{"compound": "Ru6RhAl7", "space_group": "P4/mmm", "system": "Mn substituting for Ru (site 3 of 3), 16.7% Mn", "method": "PBEsol", "average DOS within approximately ±0.4 eV of the Fermi level [states/eV per atom]": 0.676, "spin polarization near the Fermi level [%]": -11.27, "total magnetic moment per cell [μ_B]": 2.155, "highest spin moment of any atom [μ_B]": 2.216}
{"compound": "MnFe2PdNi2 (110) surface", "space_group": "P4/mmm", "system": "3.7 Å thick film", "method": "HSE06", "remark": "doubtful: it includes the strain energy of another functional's geometry", "surface formation energy [J m-2]": 1.68}
{"compound": "Cd2HgZn3Te6", "space_group": "Pm", "system": "neutral Te-site vacancy (site 2 of 6), supercell of 24 atoms", "method": "PBEsol", "theoretical width of the largest electronic gap close to E_F [eV]": 0.885, "theoretical occupied-unoccupied gap [eV]": 0.885}
{"compound": "Zr2CoGa3", "system": "(10-10) slab, around 9 Å in thickness, indices relative to the ordered structure's axes, outermost Ga exchanged for Si", "method": "HSE06", "workfunction [eV]": 3.64}
{"compound": "MnFe5Co2 (010) surface", "space_group": "Cmm2", "system": "5.9 Å thick film", "method": "r2SCAN", "remark": "doubtful: the cell isn't fully relaxed", "surface formation energy [J m-2]": 2.35}
{"compound": "Mg3Cd3Se4Te2", "space_group": "P3m1", "system": "As substituting for Te (next to 4 Cd), 1 in 8", "method": "r2SCAN", "ΔE_sub [eV]": 1.35}
{"compound": "FrCuO", "space_group": "Cmcm", "system": "(100) surface, 9.1 Å film", "method": "HSE06", "conduction band minimum below the vacuum level [eV]": 1.55}
{"compound": "La3N2S", "space_group": "P-3m1", "method": "PBEsol", "stiffness matrix element C33 [GPa]": 186.0, "stiffness matrix element C44 [GPa]": 70.09, "Poisson's ratio ν_H in the Hill approximation": 0.283, "aggregate compressional wave velocity V_P [km s⁻¹]": 5.396, "aggregate shear-wave velocity V_S [km s⁻¹]": 2.969, "Debye characteristic temperature from elastic data [K]": 362.6}
{"compound": "NaLiZnO2", "space_group": "C2/m", "method": "MACE-MPA-0+D3(BJ) (machine-learned potential)", "remark": "doubtful: it relaxed to a cell whose proportions differ from the given one's by over 8%; without LO-TO splitting", "highest-frequency Γ mode without LO–TO splitting [cm^-1]": 608}
{"compound": "RbGeFBr2", "space_group": "P21/m", "system": "In replacing Ge, 1/6 substitution", "method": "r2SCAN", "theoretical width of the largest electronic gap close to E_F [eV]": 1.724, "theoretical occupied-unoccupied gap [eV]": 1.127}
{"compound": "CsHg2InSe4", "space_group": "I222", "system": "S replacing Se, 1/16 substitution", "method": "HSE06", "ΔE_sub [eV]": 0.05}
{"compound": "NaPdO6I", "space_group": "P312", "method": "PBEsol+DMFT", "maximum long-time d-shell magnetic moment in the paramagnetic phase [μ_B]": 0.038, "highest instantaneous on-site magnetic moment of the d electrons [μ_B]": 1.108}
{"compound": "Sr2CdTeO6 (010) surface", "space_group": "C2/m", "system": "5.7 Å thick film", "method": "HSE06", "ionization potential (IP) [eV]": 6.70}
{"compound": "In2Sb2SeS", "space_group": "Pm", "method": "OFR2", "remark": "doubtful: it includes the strain energy of another functional's geometry", "formation energy referenced to the Pm phases of InSbSe and InSbS [meV atom⁻¹]": -0.533}
{"compound": "Ge4SeTe3", "space_group": "Pm", "system": "neutral Te vacancy (site 2 of 2), 32-atom cell", "method": "r2SCAN", "mean radial displacement of the defect's first coordination shell (positive outward) [Å]": -0.327, "largest atomic shift in the host crystal [Å]": 0.917}
{"compound": "PtAl3", "space_group": "Pnma", "system": "(100) surface, 10.2 Å film", "method": "PBEsol", "average DOS within approximately ±0.2 eV of the Fermi level [states/eV per atom]": 0.371}